[r2SCAN+rVV10] free-standing (110) slab of polar orthorhombic (Pca21) Hf₀.₅Zr₀.₅O₂ with 8 cation layers, polar c axis, alternating Hf and Zr planes, 3 O adsorbed as peroxide on each surface per 37 Å² cell (remark: not checked against measurements): mean bond length of peroxide O bound to 3 cations (at the face with the lower vacuum level) = 2.22 Å, mean Bader charge of peroxide O bound to 3 cations (at the face with the lower vacuum level) = -0.78 e